Computed values

* Cu4FeS4 (I-42m): DFT-r2SCAN V_avg (vs. Li, lower cutoff 0.05 V) 1.49 V, lithium storage capacity with a lower cutoff voltage of 0.05 V 612 mAh/g, relative volume change upon reaction with lithium down to 0.05 V 84 %
* Cu3Ti2TaO8 (copper titanium tantalum oxide) (P2/m, no. 10): DFT-r2SCAN V_avg (vs. Li, lower cutoff 0.05 V) 0.95 V, lithium storage capacity with a lower cutoff voltage of 0.05 V 720 mAh/g, relative volume change upon reaction with lithium down to 0.05 V 55 %
* Nb3S4 (P63/m): r²SCAN+rVV10 V_avg (vs. Li, lower cutoff 0.05 V) 1.12 V, lithium storage capacity with a lower cutoff voltage of 0.05 V 527 mAh/g, relative volume change upon reaction with lithium down to 0.05 V 75 %
* Ta5O7 (tantalum oxide) (P4/mmm, no. 123): r²SCAN+rVV10 V_avg (vs. Li, lower cutoff 0.05 V) 0.78 V, lithium storage capacity with a lower cutoff voltage of 0.05 V 369 mAh/g, relative volume change upon reaction with lithium down to 0.05 V 79 %
* TaNb2O8 (tantalum niobium oxide) (P-1, no. 2): DFT-r2SCAN V_avg (vs. Li, lower cutoff 0.05 V) 1.03 V, lithium storage capacity with a lower cutoff voltage of 0.05 V 867 mAh/g, relative volume change upon reaction with lithium down to 0.05 V 67 %
* tantalum dioxide (Immm, no. 71): r²SCAN+rVV10 V_avg (vs. Li, lower cutoff 0.05 V) 0.80 V, lithium storage capacity with a lower cutoff voltage of 0.05 V 503 mAh/g, relative volume change upon reaction with lithium down to 0.05 V 68 %
* V2MoO8 (vanadium molybdenum oxide) (C2/m, no. 12): DFT-r2SCAN V_avg (vs. Li, lower cutoff 0.05 V) 1.39 V, lithium storage capacity with a lower cutoff voltage of 0.05 V 1316 mAh/g, relative volume change upon reaction with lithium down to 0.05 V 70 %
* Ta2NbO8 (tantalum niobium oxide) (C2, no. 5): DFT-r2SCAN V_avg (vs. Li, lower cutoff 0.05 V) 0.99 V, lithium storage capacity with a lower cutoff voltage of 0.05 V 736 mAh/g, relative volume change upon reaction with lithium down to 0.05 V 68 %